DFT results

Q: What does r2SCAN meta-GGA give for tetragonal Ga3SrZn (I4mm, No. 107)?
A: The plasma frequency is 5.74 eV, the rms Fermi velocity is 9.28 ×10⁵ m/s, the resistivity times mean free path is 14.7 ×10⁻¹⁶ Ω m², the lowest plasma frequency is 4.13 eV, the highest plasma frequency is 6.40 eV and the resistivity times mean free path along best axis is 12.5 ×10⁻¹⁶ Ω m².

Task: estimate the r2SCAN meta-GGA result for tetragonal AgCa2Sn8 (P4/mmm, No. 123).
Answer: plasma frequency 5.30 eV, rms Fermi velocity 8.08 ×10⁵ m/s, resistivity times mean free path 15.4 ×10⁻¹⁶ Ω m², lowest plasma frequency 4.78 eV, highest plasma frequency 6.21 eV and resistivity times mean free path along best axis 11.5 ×10⁻¹⁶ Ω m²

Q: What does r2SCAN meta-GGA give for Y4PdZn2Al (R-3m)?
A: The plasma frequency is 3.45 eV, the rms Fermi velocity is 4.34 ×10⁵ m/s, the resistivity times mean free path is 19.2 ×10⁻¹⁶ Ω m², the lowest plasma frequency is 3.33 eV, the highest plasma frequency is 3.51 eV and the resistivity times mean free path along best axis is 18.2 ×10⁻¹⁶ Ω m².

Q: What does r2SCAN meta-GGA give for monoclinic NaO2Ru (C2/m, No. 12)?
A: The plasma frequency is 0.64 eV, the rms Fermi velocity is 1.64 ×10⁵ m/s, the resistivity times mean free path is 219 ×10⁻¹⁶ Ω m², the lowest plasma frequency is 0.17 eV, the highest plasma frequency is 0.89 eV and the resistivity times mean free path along best axis is 121 ×10⁻¹⁶ Ω m².

Task: estimate the r2SCAN meta-GGA result for orthorhombic ordered Zr0.25Ti0.75 (Cmcm, No. 63).
Answer: plasma frequency 3.49 eV, rms Fermi velocity 3.28 ×10⁵ m/s, resistivity times mean free path 14.0 ×10⁻¹⁶ Ω m², lowest plasma frequency 3.39 eV, highest plasma frequency 3.61 eV and resistivity times mean free path along best axis 12.1 ×10⁻¹⁶ Ω m²

Q: What does r2SCAN meta-GGA give for tetragonal Ga2PtRhSr (I-4m2, No. 119)?
A: The plasma frequency is 4.38 eV, the rms Fermi velocity is 6.12 ×10⁵ m/s, the resistivity times mean free path is 17.1 ×10⁻¹⁶ Ω m², the lowest plasma frequency is 3.80 eV, the highest plasma frequency is 5.36 eV and the resistivity times mean free path along best axis is 12.8 ×10⁻¹⁶ Ω m².

Q: What does r2SCAN meta-GGA give for monoclinic Cu4Sc3Zn2 (C2/m, No. 12)?
A: The plasma frequency is 3.88 eV, the rms Fermi velocity is 3.91 ×10⁵ m/s, the resistivity times mean free path is 14.0 ×10⁻¹⁶ Ω m², the lowest plasma frequency is 3.07 eV, the highest plasma frequency is 4.50 eV and the resistivity times mean free path along best axis is 10.6 ×10⁻¹⁶ Ω m².

Task: estimate the r2SCAN meta-GGA result for trigonal Al8Mg3Sr (P3m1, No. 156).
Answer: plasma frequency 5.22 eV, rms Fermi velocity 7.12 ×10⁵ m/s, resistivity times mean free path 13.8 ×10⁻¹⁶ Ω m², lowest plasma frequency 4.35 eV, highest plasma frequency 5.61 eV and resistivity times mean free path along best axis 12.0 ×10⁻¹⁶ Ω m²

Task: estimate the r2SCAN meta-GGA result for hexagonal PtScSi (P-6m2, No. 187).
Answer: plasma frequency 4.29 eV, rms Fermi velocity 5.89 ×10⁵ m/s, resistivity times mean free path 17.2 ×10⁻¹⁶ Ω m², lowest plasma frequency 3.78 eV, highest plasma frequency 5.17 eV and resistivity times mean free path along best axis 11.9 ×10⁻¹⁶ Ω m²

Q: What does r2SCAN+rVV10 give for CaSbTe2 (P4/mmm)?
A: The plasma frequency is 6.92 eV, the rms Fermi velocity is 13.2 ×10⁵ m/s, the resistivity times mean free path is 14.1 ×10⁻¹⁶ Ω m², the lowest plasma frequency is 6.66 eV, the highest plasma frequency is 7.05 eV and the resistivity times mean free path along best axis is 13.9 ×10⁻¹⁶ Ω m².

Q: What does r2SCAN meta-GGA give for tetragonal In2LaMg2 (P4/nmm, No. 129)?
A: The plasma frequency is 3.71 eV, the rms Fermi velocity is 6.27 ×10⁵ m/s, the resistivity times mean free path is 24.6 ×10⁻¹⁶ Ω m², the lowest plasma frequency is 2.29 eV, the highest plasma frequency is 4.24 eV and the resistivity times mean free path along best axis is 19.5 ×10⁻¹⁶ Ω m².

Task: estimate the r2SCAN meta-GGA result for tetragonal ordered Sc3Ga0.5Al0.5 (P4/mmm, No. 123).
Answer: plasma frequency 2.78 eV, rms Fermi velocity 3.04 ×10⁵ m/s, resistivity times mean free path 21.2 ×10⁻¹⁶ Ω m² and spin polarisation of current 22 %